| formula | theory | calculated min. direct gap [eV] |
|---|---|---|
| wurtsalt ZnZrN2 | HSE06 | 3.958 |